| Formula | Symmetry | Functional | Remark | ω_max(Γ) [cm^-1] |
|---|---|---|---|---|
| SrZn2GaSi | I4mm, no. 107 | HISS | without LO-TO splitting | 323 |